Rb2CsNbO4 (#82); LDA (remark: doubtful: it includes the strain energy of another functional's geometry); relative energy vs. I-42m ordering 19.29 meV/atom
Na2InGaTe4 (#25); PBEsol; relative energy vs. I-42m ordering 4.392 meV/atom
Ni3GeS4 (#38); PET-OMat-S (machine-learned potential); relative energy vs. I-42m ordering 23.75 meV/atom
Cu2CdSnTe4 (#82); rev-vdW-DF2 (remark: doubtful: it includes the strain energy of another functional's geometry); relative energy vs. I-42m ordering 1.228 meV/atom
Ag3AlS4 (#7); LDA (remark: doubtful: it includes the strain energy of another functional's geometry); relative energy vs. I-42m ordering 3.546 meV/atom
Mg2AgAlS4 (#82); r²SCAN; relative energy vs. I-42m ordering 15.01 meV/atom
SnHg3S4 (#121); PBEsol; relative energy vs. I-42m ordering 0.000 meV/atom
Cu2TlAlSe4 (#5); PBEsol; relative energy vs. I-42m ordering 2.707 meV/atom
Au2CdGeTe4 (#38); HSE06 (remark: doubtful: it includes the strain energy of another functional's geometry); relative energy vs. I-42m ordering 61.18 meV/atom
Ga2AlTe4 (#39); r²SCAN (remark: doubtful: it includes the strain energy of another functional's geometry); relative energy vs. I-42m ordering 21.50 meV/atom
Zn2CrS4 (#40); PET-OMat-S (machine-learned potential) (remark: doubtful: it includes the strain energy of another functional's geometry); relative energy vs. I-42m ordering 115.5 meV/atom
CdHg3S4 (#7); LDA (remark: doubtful: it includes the strain energy of another functional's geometry); relative energy vs. I-42m ordering -0.670 meV/atom